Calculated properties

Compound	Space group	Functional	Remark	Energy of mixing from SbSeI and SbSI in the Pnma structure [meV/atom]
Sb4Se3SI4	Pm	PBE+D3(BJ)	-	1.877
Sb4SeS3I4	Pm	PBE+D3	-	1.747
Sb2SeSI2	Pmc2_1	DFT-HSE06	doubtful: it includes the strain energy of another functional's geometry	3.160